DFT results

RbKTiCl6 [F-43m] | HSE03 (remark: doubtful: it includes the strain energy of another functional's geometry) | K2TiCl6–Rb2TiCl6 mixing energy (Fm-3m endmembers as reference) 0.954 meV atom⁻¹